Calculated properties

Cd₅O₁₂V₄ (C2/c, #15), in the V₄Mn₅O₁₂ lattice
functional: DFT (r2SCAN)
mean nearest-neighbor separation: 1.941 Å
mean distance between the Cd site and its first-shell neighbors: 2.152 Å

Ba3NiO4 (R-3c), +1% uniaxial strain along [0001]
functional: DFT (PBEsol)
largest single-site spin moment (m_max): 1.244 μ_B
strain energy per atom: 0.381 meV per atom
tension-positive uniaxial stress: 0.832 GPa